DFT results

Sc2Se [Pnma]; r2SCAN; states at the Fermi level: 0.72 per eV per atom
YbSi3 [I4/mmm]; r2SCAN; states at the Fermi level: 0.56 per eV per atom
Ba2Pd3AuSb4 [P-4m2]; r2SCAN+rVV10; states at the Fermi level: 0.47 per eV per atom
La2Ru2GaSn [Cm]; r2SCAN; states at the Fermi level: 0.69 per eV per atom
Ti3Mo2Pt [P4/mmm]; r2SCAN; states at the Fermi level: 0.94 per eV per atom
chromium zirconium selenide Cr$_{2}$ZrSe$_{4}$ [C2/m, #12]; r2SCAN; states at the Fermi level: 0.35 per eV per atom
YRhSbO [P4/nmm]; r2SCAN; states at the Fermi level: 0.44 per eV per atom
Ta-Mn compound TaMn$_{12}$ [Fmm2, #42]; r2SCAN; states at the Fermi level: 0.63 per eV per atom
Sc-Pd-Ag compound Sc$_{3}$PdAg$_{2}$ [P4/mmm, #123]; r2SCAN; states at the Fermi level: 0.69 per eV per atom
V5C2 [C2/c]; r2SCAN; states at the Fermi level: 0.39 per eV per atom
nickel scandium nitride NiSc$_{2}$N$_{2}$ [I4/mmm, #139]; r2SCAN; states at the Fermi level: 0.15 per eV per atom
WNi12Zn3 [P4/mmm]; r2SCAN; states at the Fermi level: 0.59 per eV per atom
Mg-Ir-Cu compound MgIrCu [Imma, #74]; r2SCAN; states at the Fermi level: 0.50 per eV per atom
V-Cr-Mn compound VCrMn [I4mm, #107]; r2SCAN; states at the Fermi level: 0.25 per eV per atom
Zr-Ni compound Zr$_{2}$Ni [Pnma, #62]; r2SCAN; states at the Fermi level: 0.73 per eV per atom
Ta-Mo-Fe compound Ta$_{6}$Mo$_{5}$Fe [Immm, #71]; r2SCAN; states at the Fermi level: 0.56 per eV per atom
La-Y-Sc compound La$_{4}$Y$_{15}$Sc [P4/mmm, #123]; r2SCAN; states at the Fermi level: 0.74 per eV per atom
ordered ScIn$_{0.5}$Al$_{0.5}$ [I4/mmm, #139]; r2SCAN; states at the Fermi level: 0.53 per eV per atom
MgRh2In [P4/mmm]; r2SCAN; states at the Fermi level: 0.34 per eV per atom
Ti-Ni compound Ti$_{4}$Ni$_{3}$ [R$\bar{3}$, #148]; r2SCAN; states at the Fermi level: 0.79 per eV per atom
Mg6CrVO8 [P4/mmm]; r2SCAN+U; states at the Fermi level: 0.045 per eV per atom
B2 MgSc; r2SCAN; states at the Fermi level: 1.01 per eV per atom
Co2HfNb4Se12 [C2/m]; r2SCAN+rVV10; states at the Fermi level: 0.16 per eV per atom
Y-Ir-Ga compound Y$_{3}$IrGa$_{5}$ [P$\bar{6}$2m, #189]; r2SCAN; states at the Fermi level: 0.29 per eV per atom
Sc-Sn-Bi compound Sc$_{10}$Sn$_{3}$Bi$_{3}$ [P$\bar{6}$2m, #189]; r2SCAN; states at the Fermi level: 0.59 per eV per atom
GaSr$_{2}$SbAs [P2$_{1}$/m, #11]; r2SCAN+rVV10; states at the Fermi level: 0.42 per eV per atom
scandium tin selenide ScSnSe$_{3}$ [Cmc2$_{1}$, #36]; r2SCAN+rVV10; states at the Fermi level: 0.18 per eV per atom
TaTi$_{3}$Ge$_{2}$C$_{2}$ [P3m1, #156]; r2SCAN; states at the Fermi level: 0.40 per eV per atom
Mg-Mn-Pt-Ga compound MgMnPt$_{4}$Ga$_{2}$ [C2/m, #12]; r2SCAN; states at the Fermi level: 0.29 per eV per atom
Ce2SnH2 [I4/mmm]; r2SCAN; states at the Fermi level: 0.23 per eV per atom
Sr-Mn-Rh compound Sr$_{2}$MnRh$_{2}$ [Immm, #71]; r2SCAN; states at the Fermi level: 0.43 per eV per atom
MgIn [I41/amd]; r2SCAN; states at the Fermi level: 0.38 per eV per atom